{"compound": "Mg2ZnPAs", "space_group": "P3m1, trigonal", "system": "point defect As_Zn^{0}, supercell size: 30 atoms", "method": "PBE", "avg. 1NN radial relaxation around the defect (+ outward, − inward) [angstrom]": 0.141, "greatest distance moved by any host atom [angstrom]": 0.172}
{"compound": "wurtzite GaN", "space_group": "P63mc", "system": "neutral Ga-on-N antisite, under +0.75% of biaxial strain in the (0001) plane, 36-atom cell", "method": "PBE", "avg. 1NN radial relaxation around the defect (+ outward, − inward) [angstrom]": 0.291, "greatest distance moved by any host atom [angstrom]": 0.315}
{"compound": "HfNbCN", "space_group": "R3m, rhombohedral", "system": "point defect Va_N^{0}, supercell size: 28 atoms", "method": "r2SCAN", "avg. 1NN radial relaxation around the defect (+ outward, − inward) [angstrom]": 0.057, "greatest distance moved by any host atom [angstrom]": 0.077}
{"compound": "ordered Ta0.5Nb0.5C", "space_group": "R-3m, rhombohedral", "system": "point defect Va_C^{0} (next to 3 Nb and 3 Ta), supercell size: 32 atoms", "method": "PBE", "avg. 1NN radial relaxation around the defect (+ outward, − inward) [angstrom]": 0.059, "greatest distance moved by any host atom [angstrom]": 0.064}
{"compound": "perovskite KNiF3", "space_group": "Pm-3m", "system": "neutral F vacancy, 40-atom cell", "method": "r2SCAN", "avg. 1NN radial relaxation around the defect (+ outward, − inward) [angstrom]": -0.047, "greatest distance moved by any host atom [angstrom]": 0.087}
{"compound": "YRu3AlSi", "space_group": "P-6m2, hexagonal", "system": "point defect Ru_Al^{0}, supercell size: 36 atoms", "method": "PBEsol", "avg. 1NN radial relaxation around the defect (+ outward, − inward) [angstrom]": -0.007, "greatest distance moved by any host atom [angstrom]": 0.043}
{"compound": "CdGa2GeN4", "space_group": "I-4, tetragonal", "system": "point defect Va_Ga^{0} (site 1 of 2), supercell size: 32 atoms", "method": "PBEsol", "avg. 1NN radial relaxation around the defect (+ outward, − inward) [angstrom]": 0.339, "greatest distance moved by any host atom [angstrom]": 0.340}
{"compound": "ordered In0.5Al0.5As0.5Sb0.5", "space_group": "R3m, rhombohedral", "system": "point defect Sb_Al^{0}, supercell size: 28 atoms", "method": "PBEsol", "avg. 1NN radial relaxation around the defect (+ outward, − inward) [angstrom]": 0.173, "greatest distance moved by any host atom [angstrom]": 0.257}
{"compound": "SrCu2Sb2", "space_group": "P4/nmm, tetragonal", "system": "point defect Cu_Sb^{0} (4-fold site), supercell size: 30 atoms", "method": "PBEsol", "avg. 1NN radial relaxation around the defect (+ outward, − inward) [angstrom]": -0.048, "greatest distance moved by any host atom [angstrom]": 0.252}
{"compound": "Sn2GeSiO8", "space_group": "Pm", "system": "neutral O vacancy (site 2 of 8), 48-atom cell", "method": "PBEsol", "avg. 1NN radial relaxation around the defect (+ outward, − inward) [angstrom]": 0.039, "greatest distance moved by any host atom [angstrom]": 0.294}
{"compound": "Sc3Al2GaN6", "space_group": "R3, rhombohedral", "system": "point defect Va_Sc^{0}, supercell size: 24 atoms", "method": "r2SCAN", "avg. 1NN radial relaxation around the defect (+ outward, − inward) [angstrom]": 0.021, "greatest distance moved by any host atom [angstrom]": 0.161}
{"compound": "NaTlSb2Te4", "space_group": "P-1", "system": "neutral Tl-on-Te antisite (next to 2 Na, 3 Sb and 1 Tl), 32-atom cell", "method": "PBEsol", "avg. 1NN radial relaxation around the defect (+ outward, − inward) [angstrom]": 0.020, "greatest distance moved by any host atom [angstrom]": 0.237}
{"compound": "zinc-blende cadmium telluride", "space_group": "F-43m, cubic", "system": "point defect Va_Cd^{0}, supercell size: 32 atoms", "method": "LDA", "avg. 1NN radial relaxation around the defect (+ outward, − inward) [angstrom]": -0.321, "greatest distance moved by any host atom [angstrom]": 0.321}
{"compound": "TaW3Si8", "space_group": "C2/m", "system": "neutral Si vacancy (site 2 of 4), 36-atom cell", "method": "PBE", "avg. 1NN radial relaxation around the defect (+ outward, − inward) [angstrom]": 0.001, "greatest distance moved by any host atom [angstrom]": 0.088}
{"compound": "YIr2Si2", "space_group": "I4/mmm, tetragonal", "system": "point defect Si_Ir^{0}, supercell size: 25 atoms", "method": "r2SCAN", "avg. 1NN radial relaxation around the defect (+ outward, − inward) [angstrom]": 0.053, "greatest distance moved by any host atom [angstrom]": 0.055}
{"compound": "LiInTi2O6", "space_group": "R3, rhombohedral", "system": "point defect Va_Ti^{0} (site 1 of 2), supercell size: 40 atoms", "method": "PBEsol", "avg. 1NN radial relaxation around the defect (+ outward, − inward) [angstrom]": 0.318, "greatest distance moved by any host atom [angstrom]": 0.467}
{"compound": "Sc2Au2SnGe", "space_group": "P-4m2", "system": "neutral Sc vacancy (site 1 of 2), 24-atom cell", "method": "r2SCAN", "avg. 1NN radial relaxation around the defect (+ outward, − inward) [angstrom]": -0.001, "greatest distance moved by any host atom [angstrom]": 0.106}
{"compound": "GeSi2", "space_group": "P3m1, trigonal", "system": "point defect Va_Ge^{0} (next to 4 Ge), supercell size: 48 atoms", "method": "PBEsol", "avg. 1NN radial relaxation around the defect (+ outward, − inward) [angstrom]": -0.370, "greatest distance moved by any host atom [angstrom]": 0.411}
{"compound": "ordered Sn0.5Ge0.5Te", "space_group": "P4/mmm, tetragonal", "system": "point defect Va_Te^{0} (next to 2 Ge and 4 Sn), supercell size: 32 atoms", "method": "PBEsol", "avg. 1NN radial relaxation around the defect (+ outward, − inward) [angstrom]": -0.155, "greatest distance moved by any host atom [angstrom]": 0.273}
{"compound": "GaAl5Sb6", "space_group": "P3m1", "system": "neutral Al-on-Sb antisite (site 1 of 6), 48-atom cell", "method": "LDA", "avg. 1NN radial relaxation around the defect (+ outward, − inward) [angstrom]": -0.055, "greatest distance moved by any host atom [angstrom]": 0.075}
{"compound": "GeSi11", "space_group": "Cm, monoclinic", "system": "point defect Va_Si^{0} (site 1 of 11), supercell size: 36 atoms", "method": "PBE", "avg. 1NN radial relaxation around the defect (+ outward, − inward) [angstrom]": -0.113, "greatest distance moved by any host atom [angstrom]": 0.249}
{"compound": "CsAgF3", "space_group": "I4/mcm, tetragonal", "system": "point defect Va_Ag^{0}, supercell size: 30 atoms", "method": "r2SCAN", "avg. 1NN radial relaxation around the defect (+ outward, − inward) [angstrom]": 0.276, "greatest distance moved by any host atom [angstrom]": 0.464}
{"compound": "Sc2GaAl3N6", "space_group": "Cm, monoclinic", "system": "point defect Va_N^{0} (next to 1 Al, 1 Ga and 2 Sc), supercell size: 36 atoms", "method": "PBEsol", "avg. 1NN radial relaxation around the defect (+ outward, − inward) [angstrom]": -0.102, "greatest distance moved by any host atom [angstrom]": 0.148}
{"compound": "W2MoN3", "space_group": "P-6m2, hexagonal", "system": "point defect Va_W^{0}, supercell size: 24 atoms", "method": "LDA", "avg. 1NN radial relaxation around the defect (+ outward, − inward) [angstrom]": 0.048, "greatest distance moved by any host atom [angstrom]": 0.117}
{"compound": "Ti2NbCN2", "space_group": "Amm2, orthorhombic", "system": "point defect Va_Ti^{0} (site 1 of 4), supercell size: 24 atoms", "method": "r2SCAN", "avg. 1NN radial relaxation around the defect (+ outward, − inward) [angstrom]": 0.071, "greatest distance moved by any host atom [angstrom]": 0.133}
{"compound": "MoSeTe", "space_group": "P-6m2", "system": "neutral Mo vacancy (next to 6 Se), 24-atom cell", "method": "rev-vdW-DF2", "avg. 1NN radial relaxation around the defect (+ outward, − inward) [angstrom]": 0.017, "greatest distance moved by any host atom [angstrom]": 0.045}
{"compound": "GeSb2Se4", "space_group": "R3m, rhombohedral", "system": "point defect Ge_Se^{0} (next to 3 Sb), supercell size: 28 atoms", "method": "rev-vdW-DF2", "avg. 1NN radial relaxation around the defect (+ outward, − inward) [angstrom]": -0.187, "greatest distance moved by any host atom [angstrom]": 0.234}
{"compound": "GaAlNP", "space_group": "Pmm2, orthorhombic", "system": "point defect Va_Ga^{0}, supercell size: 32 atoms", "method": "PBEsol", "avg. 1NN radial relaxation around the defect (+ outward, − inward) [angstrom]": -0.095, "greatest distance moved by any host atom [angstrom]": 0.596}
{"compound": "ordered W0.25Mo0.75Te2", "space_group": "Pmm2, orthorhombic", "system": "point defect Mo_Te^{0} (site 3 of 4), supercell size: 24 atoms", "method": "rev-vdW-DF2", "avg. 1NN radial relaxation around the defect (+ outward, − inward) [angstrom]": -0.186, "greatest distance moved by any host atom [angstrom]": 0.199}
{"compound": "calcite-type GaBO3", "space_group": "R-3c", "system": "neutral Ga vacancy, 40-atom cell", "method": "PBE", "avg. 1NN radial relaxation around the defect (+ outward, − inward) [angstrom]": 0.141, "greatest distance moved by any host atom [angstrom]": 0.157}
{"compound": "ordered ZnS0.5Se0.5", "space_group": "C222, orthorhombic", "system": "point defect Va_Zn^{0}, +0.75% biaxial strain in the (110) plane (cubic {100}), 32-atom supercell", "method": "PBE", "avg. 1NN radial relaxation around the defect (+ outward, − inward) [angstrom]": -0.059, "greatest distance moved by any host atom [angstrom]": 0.144}
{"compound": "Ga7PAs4Sb2", "space_group": "Cm, monoclinic", "system": "point defect As_Ga^{0} (site 5 of 7), supercell size: 42 atoms", "method": "r2SCAN", "avg. 1NN radial relaxation around the defect (+ outward, − inward) [angstrom]": 0.131, "greatest distance moved by any host atom [angstrom]": 0.155}